DFT results

Compound & Space group & Case & Theory & Remark & Result \\
\hline
CaAl4Si2O10(OH)2 & Cc & holes & r2SCAN + SOC & The holes are so heavy that they may hop rather than move in bands, which the calculation assumes & Seebeck coefficient α for a doping density of 1e+18/cm³ at 600 K 814 μV/K; Seebeck coefficient α for a doping density of 1e+19/cm³ at 600 K 616 μV/K; Seebeck coefficient α for a doping density of 1e+20/cm³ at 600 K 417 μV/K; Seebeck coefficient α for a doping density of 1e+21/cm³ at 600 K 215 μV/K \\
hexagonal AuCoS$_{2}$ & P6$_{3}$/mmc, No. 194 & valence-band holes & HSE06 + SOC & - & Seebeck coefficient α for a doping density of 1e+21/cm³ at 600 K 66 μV/K \\
hexagonal Ca$_{5}$FP$_{3}$ & P6$_{3}$/mcm, No. 193 & conduction electrons & HSE06 + SOC & - & Seebeck coefficient α for a doping density of 1e+18/cm³ at 600 K -691 μV/K; Seebeck coefficient α for a doping density of 1e+19/cm³ at 600 K -493 μV/K; Seebeck coefficient α for a doping density of 1e+20/cm³ at 600 K -299 μV/K; Seebeck coefficient α for a doping density of 1e+21/cm³ at 600 K -124 μV/K \\
tetragonal AsCuSiZr & P4/nmm, No. 129 & conduction electrons & HSE06 + SOC & - & Seebeck coefficient α for a doping density of 1e+20/cm³ at 600 K -11 μV/K \\
naldrettite (Pd$_{2}$Sb) & - & conduction electrons & HSE06 + SOC & - & Seebeck coefficient α for a doping density of 1e+18/cm³ at 600 K -1 μV/K; Seebeck coefficient α for a doping density of 1e+19/cm³ at 600 K -1 μV/K; Seebeck coefficient α for a doping density of 1e+20/cm³ at 600 K -1 μV/K; Seebeck coefficient α for a doping density of 1e+21/cm³ at 600 K 1 μV/K \\
hexagonal AlSe & P6$_{3}$/mmc, No. 194 & valence-band holes & HSE06 + SOC & - & Seebeck coefficient α for a doping density of 1e+21/cm³ at 600 K 59 μV/K \\
trigonal As$_{2}$O$_{6}$Sr & P$\bar{3}$1m, No. 162 & valence-band holes & HSE06 + SOC & The holes are so heavy that they may hop rather than move in bands, which the calculation assumes & Seebeck coefficient α for a doping density of 1e+18/cm³ at 600 K 887 μV/K; Seebeck coefficient α for a doping density of 1e+19/cm³ at 600 K 689 μV/K; Seebeck coefficient α for a doping density of 1e+20/cm³ at 600 K 491 μV/K; Seebeck coefficient α for a doping density of 1e+21/cm³ at 600 K 292 μV/K \\
monoclinic BiSe$_{3}$Te & P2$_{1}$/m, No. 11 & conduction electrons & r2SCAN + SOC & The undoped crystal's own electrons and holes change the coefficient by 10 μV/K or more up to 10²¹ per cm³ at 300 K, up to 10²¹ at 600 K and up to 10²¹ at 900 K, and the second set's often at heavier doping and lower temperature too. Those values hang on the overlap, and on giving electrons and holes the same relaxation time. r2SCAN can close a real gap. HSE06 gives these bands no gap & Seebeck coefficient α for a doping density of 1e+18/cm³ at 600 K 0 μV/K; Seebeck coefficient α for a doping density of 1e+19/cm³ at 600 K 0 μV/K; Seebeck coefficient α for a doping density of 1e+20/cm³ at 600 K -1 μV/K; Seebeck coefficient α for a doping density of 1e+21/cm³ at 600 K -3 μV/K \\
SrCuSbTe3 & P21/m & holes & r2SCAN + SOC & The undoped crystal's own electrons and holes change the coefficient by 10 μV/K or more up to 10¹⁹ per cm³ at 600 K and up to 10²⁰ at 900 K, and the second set's often at heavier doping and lower temperature too. Those values, of which some even have their sign reversed, hang on the gap, and on giving electrons and holes the same relaxation time. r2SCAN usually makes a gap too narrow. HSE06 gives these bands a gap of 0.89 eV & Seebeck coefficient α for a doping density of 1e+18/cm³ at 600 K 11 μV/K; Seebeck coefficient α for a doping density of 1e+21/cm³ at 600 K 22 μV/K \\
tetragonal La$_{2}$O$_{5}$Pd$_{2}$ & P4$_{2}$/m, No. 84 & valence-band holes & HSE06 + SOC & The holes are so heavy that they may hop rather than move in bands, which the calculation assumes & Seebeck coefficient α for a doping density of 1e+18/cm³ at 600 K 781 μV/K; Seebeck coefficient α for a doping density of 1e+19/cm³ at 600 K 583 μV/K; Seebeck coefficient α for a doping density of 1e+20/cm³ at 600 K 384 μV/K; Seebeck coefficient α for a doping density of 1e+21/cm³ at 600 K 188 μV/K \\
orthorhombic BeCsF$_{3}$ & Pnma, No. 62 & valence-band holes & HSE06 + SOC & The holes are so heavy that they may hop rather than move in bands, which the calculation assumes & Seebeck coefficient α for a doping density of 1e+18/cm³ at 600 K 840 μV/K; Seebeck coefficient α for a doping density of 1e+19/cm³ at 600 K 641 μV/K; Seebeck coefficient α for a doping density of 1e+20/cm³ at 600 K 443 μV/K; Seebeck coefficient α for a doping density of 1e+21/cm³ at 600 K 245 μV/K \\
monoclinic Ca$_{2}$GaGeP & P2$_{1}$/m, No. 11 & conduction electrons & r2SCAN + SOC & The undoped crystal's own electrons and holes change the coefficient by 10 μV/K or more up to 10¹⁹ per cm³ at 300 K, up to 10²⁰ at 600 K and up to 10²⁰ at 900 K, and the second set's often at heavier doping and lower temperature too. Those values, of which some even have their sign reversed, hang on the gap, and on giving electrons and holes the same relaxation time. r2SCAN usually makes a gap too narrow. HSE06 gives these bands a gap of 0.34 eV & Seebeck coefficient α for a doping density of 1e+19/cm³ at 600 K -4 μV/K \\
orthorhombic GeS$_{2}$Se$_{2}$Sr$_{2}$ & Ama2, No. 40 & conduction electrons & HSE06 + SOC & - & Seebeck coefficient α for a doping density of 1e+21/cm³ at 600 K -32 μV/K \\
monoclinic FeS$_{6}$Ta$_{2}$ & Cm, No. 8 & conduction electrons & HSE06 + SOC & - & Seebeck coefficient α for a doping density of 1e+18/cm³ at 600 K -794 μV/K; Seebeck coefficient α for a doping density of 1e+19/cm³ at 600 K -596 μV/K; Seebeck coefficient α for a doping density of 1e+20/cm³ at 600 K -398 μV/K; Seebeck coefficient α for a doping density of 1e+21/cm³ at 600 K -208 μV/K \\
cubic O$_{8}$Sr$_{6}$Ti & Fm$\bar{3}$m, No. 225 & conduction electrons & HSE06 + SOC & - & Seebeck coefficient α for a doping density of 1e+18/cm³ at 600 K -558 μV/K; Seebeck coefficient α for a doping density of 1e+19/cm³ at 600 K -364 μV/K; Seebeck coefficient α for a doping density of 1e+20/cm³ at 600 K -204 μV/K; Seebeck coefficient α for a doping density of 1e+21/cm³ at 600 K -129 μV/K \\
rhombohedral Bi$_{2}$S$_{4}$Sn$_{3}$Te$_{2}$ & R$\bar{3}$m, No. 166 & conduction electrons & HSE06 + SOC & - & Seebeck coefficient α for a doping density of 1e+18/cm³ at 600 K -7 μV/K \\
monoclinic Na$_{5}$NpO$_{6}$ & C2/m, No. 12 & conduction electrons & r2SCAN + SOC & The undoped crystal's own electrons and holes change the coefficient by 10 μV/K or more up to 10¹⁹ per cm³ at 600 K and up to 10²⁰ at 900 K, and the second set's often at heavier doping and lower temperature too. Those values, of which some even have their sign reversed, hang on the gap, and on giving electrons and holes the same relaxation time. r2SCAN usually makes a gap too narrow. HSE06 gives these bands a gap of 2.94 eV; The electrons are so heavy that they may hop rather than move in bands, which the calculation assumes & Seebeck coefficient α for a doping density of 1e+18/cm³ at 600 K 56 μV/K \\
monoclinic BaI$_{2}$O$_{6}$ & C2/c, No. 15 & valence-band holes & HSE06 + SOC & - & Seebeck coefficient α for a doping density of 1e+18/cm³ at 600 K 738 μV/K; Seebeck coefficient α for a doping density of 1e+19/cm³ at 600 K 540 μV/K; Seebeck coefficient α for a doping density of 1e+20/cm³ at 600 K 343 μV/K; Seebeck coefficient α for a doping density of 1e+21/cm³ at 600 K 155 μV/K \\
cubic CdO$_{4}$Pd$_{3}$ & Pm$\bar{3}$n, No. 223 & conduction electrons & HSE06 + SOC & - & Seebeck coefficient α for a doping density of 1e+18/cm³ at 600 K -139 μV/K; Seebeck coefficient α for a doping density of 1e+19/cm³ at 600 K -249 μV/K; Seebeck coefficient α for a doping density of 1e+20/cm³ at 600 K -126 μV/K \\
orthorhombic ordered Na$_{0.5}$Li$_{1.5}$Si$_{3}$ & Pnma, No. 62 & conduction electrons & r2SCAN + SOC & The undoped crystal's own electrons and holes change the coefficient by 10 μV/K or more up to 10¹⁸ per cm³ at 300 K, up to 10¹⁹ at 600 K and up to 10²⁰ at 900 K, and the second set's often at heavier doping and lower temperature too. Those values, of which some even have their sign reversed, hang on the gap, and on giving electrons and holes the same relaxation time. r2SCAN usually makes a gap too narrow. HSE06 gives these bands a gap of 0.47 eV & Seebeck coefficient α for a doping density of 1e+18/cm³ at 600 K -2 μV/K \\
Bi2Te3 & C2/m & electrons & HSE06 + SOC & - & Seebeck coefficient α for a doping density of 1e+21/cm³ at 600 K -34 μV/K \\
double perovskite Ba$_{2}$MgO$_{6}$U & - & conduction electrons & r2SCAN + SOC & The undoped crystal's own electrons and holes change the coefficient by 10 μV/K or more up to 10¹⁸ per cm³ at 900 K, and the second set's often at heavier doping and lower temperature too. Those values hang on the gap, and on giving electrons and holes the same relaxation time. r2SCAN usually makes a gap too narrow. HSE06 gives these bands a gap of 3.63 eV; The electrons are so heavy that they may hop rather than move in bands, which the calculation assumes & Seebeck coefficient α for a doping density of 1e+21/cm³ at 600 K -218 μV/K \\
orthorhombic Bi$_{2}$O$_{9}$SrTa$_{2}$ & Aea2, No. 41 & valence-band holes & r2SCAN + SOC & - & Seebeck coefficient α for a doping density of 1e+20/cm³ at 600 K 408 μV/K; Seebeck coefficient α for a doping density of 1e+21/cm³ at 600 K 209 μV/K \\
orthorhombic C$_{4}$H$_{14}$F$_{5}$InN$_{2}$ & Ibam, No. 72 & valence-band holes & HSE06 + SOC & The holes are so heavy that they may hop rather than move in bands, which the calculation assumes & Seebeck coefficient α for a doping density of 1e+18/cm³ at 600 K 814 μV/K; Seebeck coefficient α for a doping density of 1e+19/cm³ at 600 K 615 μV/K; Seebeck coefficient α for a doping density of 1e+20/cm³ at 600 K 417 μV/K; Seebeck coefficient α for a doping density of 1e+21/cm³ at 600 K 217 μV/K \\